DFT results

According to SevenNet-l3i5 (machine-learned potential), intermetallic Mo2Co3Cu (space group R-3m) has a K_0 of 242 GPa.